According to r²SCAN, at 300 K with vibrations, Mg$_6$ZnBe$_5$Si$_6$O$_{24}$ (space group P1) has a r2SCAN volume at 300 K including vibrational effects of 10.83 Å3/atom.
According to DFT (r2SCAN), the (111) surface of ZrNb$_9$ (space group P4/m) has a surface energy γ of 2.3 J/m2.
According to DFT (r2SCAN), Hf$_5$Ge$_3$C (space group P6$_3$/mcm) has a shear modulus of 99 GPa and a modulus of elasticity of 245 GPa.
According to Boltzmann equation in r²SCAN+rVV10, AuS (space group P21/c) (temperature: 300) has an average κ$_L$ at 300 K (BTE, r2SCAN) of 11.01 W/mK, a lowest principal lattice thermal conductivity at 300 K from the phonon Boltzmann equation with r2SCAN force constants of 8.83 W/mK, a highest-to-lowest directional ratio of lattice thermal conductivity κ$_l$ at 300 K obtained by solving the BTE with r2SCAN force constants of 1.43, a mean relative spectral width of the phonon modes at 300 K from Boltzmann transport theory at the r²SCAN level of 0.57 % and a relative coherence contribution to the lattice thermal conductivity at 300 K (BTE, r2SCAN) of 0.46 %.
At the rev-vdW-DF2 level, monoclinic arsenic telluride shows a density of 6.15 g/cm^3 and an E$_{hull}$ (compound itself excluded from the hull) of -11 meV/atom. As measured, As2Te3 (C2/m) has a density of 6.25 g/cm³ (monoclinic).
According to DFT (r2SCAN), Ca$_3$Al$_4$ (space group Immm) has an atomic volume of 25 Å3/atom.
According to Ziman's formula (on r²SCAN's electron-phonon coupling, with PBEsol's spin-orbit correction), Hf$_2$TiB$_6$ (space group P6/mmm) (spin-orbit: if heavy) has a temperature coefficient of the phonon-limited resistivity at 300 K (r2SCAN, with any spin-orbit correction) of 0.522 % per K.
At the r²SCAN+rVV10 level, the (01$\bar{1}$8) surface of Ca$_2$ZrSnN$_4$ (space group R$\bar{3}$m) shows an E$_{vac}$ − E$_{VBM}$ of 3.7 eV.